Within r2SCAN+D3, glassy germanium-arsenic-sulfur (15 at.% Ge, 19 at.% As and 66 at.% S) (remark: a learned potential made the glass) is found to have a formation energy of -0.166 eV per atom. glassy Zn$_{26.5}$Ge$_{10.2}$W$_{4.1}$O$_{59.2}$ was studied in r²SCAN (remark: a learned potential made the glass), where its static dielectric constant equals 10.9. Within r²SCAN, glassy Si$_{19.3}$B$_{10.8}$Li$_{10}$O$_{59.8}$ (remark: a learned potential made the glass) is found to have a static dielectric constant of 4.84. Within r²SCAN, glassy Si$_{19.2}$B$_{17}$O$_{63.8}$ (remark: a learned potential made the glass) is found to have a static dielectric constant of 3.53.